## Cs3Ba2US6 (C2/m)
r2SCAN+rVV10 results
elastic tensor component C<sub>46</sub>: 6.7 GPa

## ScFe2B6 (Immm)
DFT-r2SCAN results
V/N: 8.5 Å3/atom

## Pd<sub>8</sub>PtBi<sub>2</sub> (Immm)
DFT-r2SCAN results
electron occupation of the 6p subshell per bismuth atom: 3.0
centre of gravity of the occupied Bi 6p states with respect to the Fermi energy: -4.13 eV

## Na5Fe3F14 (P4/mnc)
r2SCAN+U results
opposite-spin valence band edge below the VBM: 0.21 eV
energy of the other spin channel's band edge above the conduction band minimum: 0.20 eV

## TaVSn (I4mm)
DFT-r2SCAN results
interband imaginary permittivity ε″ at 0.5 eV: 27
interband imaginary permittivity ε″ at 0.75 eV: 31
interband imaginary permittivity ε″ at 1 eV: 32
interband imaginary permittivity ε″ at 1.25 eV: 29
interband imaginary permittivity ε″ at 1.5 eV: 29
interband imaginary permittivity ε″ at 2 eV: 24

## YAgCdCl<sub>6</sub> (P-31c)
r2SCAN+rVV10 results
average QTAIM atomic volume of Ag: 19.7 Å3
average QTAIM atomic volume of Y: 13.9 Å3
average QTAIM atomic volume of Cd: 15.7 Å3
average QTAIM atomic volume of Cl: 29.8 Å3

## AgBSe<sub>2</sub> (C2/c)
r2SCAN shifted to the HSE06 gap results
long-wavelength limit of the optical refractive index n<sub>∞</sub>: 2.84
electronic dielectric constant: 8.05
index of refraction n for 589 nm light: 3.20
zero-frequency electronic birefringence Δn(0): 0.216
double refraction for 589 nm light: 0.219
optical absorption edge at 1 μm⁻¹ (direct transitions only): 2.26 eV

## Hf<sub>2</sub>Ru<sub>3</sub>Sn (P4/mmm)
DFT-r2SCAN results
worst-axis ρ<sub>0λ</sub>: 224 ×10⁻¹⁶ Ω m²

## Ca<sub>2</sub>Au<sub>3</sub>In<sub>4</sub> (Pnma)
DFT-r2SCAN results
abs. cross section per particle volume (small sphere in water, 400–700 nm): 15 μm²/μm³
abs. cross section per particle volume (small sphere in water, 700–1350 nm): 4.8 μm²/μm³

## ScTiN<sub>2</sub> (R-3m)
DFT-r2SCAN results
real part of the dielectric function at 633 nm: -0.24
imaginary permittivity ε″ at 633 nm: 2.6

## KPb2IO6 (P21/c)
r2SCAN with spin–orbit coupling results
SOC-induced valence-band spin splitting: 0.00 meV
α (VB spin splitting): 0.00 eV Å
SOC-induced conduction-band spin splitting: 0.00 meV
conduction band spin splitting parameter α<sub>c</sub>: 0.00 eV Å

## Rb<sub>2</sub>NpPu<sub>2</sub>S<sub>6</sub> (C2/m)
r2SCAN+rVV10 results
electron effective mass m*: 6.80 mₑ